Calculated properties

gaseous CFCl2, name: dichlorofluoromethyl radical by G0W0@ωB97X-D3(BJ)//ωB97X-D3(BJ) (remark: not checked against measurements) → binding energy of the occupied level numbered 19 from the HOMO, degenerate sets counted once 39.4 eV
zircon-type hafnium silicate, silicon-site boron complexed with a silicon antisite on the hafnium site, charge -1, Cs symmetry, local vibrational mode: the 2nd highest of 3, mainly a stretch of O-B, in a phonon gap by r2SCAN meta-GGA → polar angle θ of the displacement relative to c (defect B) 12 °
orthorhombic hafnium oxide (HfO2) (Pca21), oxygen-site fluorine complexed with hafnium-site yttrium, charge +1, spin 1/2, on the O site with 3 Hf at a mean 2.10 Å, about C1 symmetry, nucleus: O with 3 Hf at 2.09 to 2.17 Å, 2.7 Å from the atom with the most spin by HSE06 hybrid DFT (remark: the electron may be partly the host's own) → isotropic ¹⁷O HFCC -7.21 MHz, anisotropic ¹⁷O hyperfine coupling constant b (A∥ = a + 2b) -7.57 MHz, eQV_zz/h at the ¹⁷O nucleus 0.90 MHz, η_EFG 0.56, spin-up minus spin-down electron count in the atom's Voronoi cell 0.042 electrons, site-projected net spin of s character (PAW sphere) 0.001 electrons
diamond-cubic germanium, substitutional bismuth impurity complexed with a substitutional sulfur impurity, at the measured lattice, charge 0, spin 1/2, about Cs symmetry, nucleus: Ge with 4 Ge at 2.45 Å, 6.15 Å from the atom with the most spin, mean of 2 alike by DD-PBE0 on HSE06 geometries (remark: this charge is never the stable one; sensitive to the k-mesh; the isotropic part lacks core polarization) → ⁷³Ge Fermi contact hyperfine interaction -16.3 MHz, b(⁷³Ge) (hyperfine tensor with A∥ = a + 2b) -1.22 MHz
AlN(0001) with 75% of a monolayer of F, counted per top Al atom, recoil ejection of AlF from the surface, kick along the outward normal to the group AlF as a whole with ligands that it shared with its neighbours, which has 3 Al-N, 1 Al-F and 1 F-Al bonds to the surface and whose Al lies 1.69 Å below the highest atom, 1.00 nm² cell at 0 K, one trajectory after a recoil of 13.12 eV, the departing fragment being the kicked atoms with any ligands that hung on them, less any that have broken away by r2SCAN molecular dynamics → upward displacement of the departing fragment at t = 7.43 fs 0.54 Å, upward displacement of the departing fragment at t = 15.93 fs 1.06 Å, upward displacement of the departing fragment at t = 26.05 fs 1.56 Å, upward displacement of the departing fragment at t = 38.9 fs 2.02 Å, upward displacement of the departing fragment at t = 60.97 fs 2.52 Å, upward displacement of the departing fragment at t = 90.71 fs 3.04 Å
hydroxylated hexagonal La2O3(0001) with a surface OH concentration of 10.0 × 10¹⁴ cm⁻², reaction OH* + aniline → NHPh* + H2O (surface group's replacement), 1.20 nm² cell by ωB97M-V//r2SCAN+rVV10 (remark: not checked against measurements) → E_rxn at the most stable site found (separated products vs. separated reactants) 0.29 eV
clean Au(111), ordered monolayer of the alcohol C12H26O (R-OH → RO* + ½ H2, R = dodecyl), 4.58 molecules per nm², 1 per cell by optB88-vdW on rev-vdW-DF2 geometries (remark: not checked against measurements; noisy by about 0.05 eV; without the herringbone reconstruction) → work function Φ of the uncoated substrate 5.46 eV
interstitial Ge in amorphous SiOCN containing 11% H, Fermi level at mid-gap by HSE06 on r2SCAN geometries (remark: not checked against measurements; the glass is a bond-switching model; no lower charge was tried) → lowest-energy charge state 0.00 e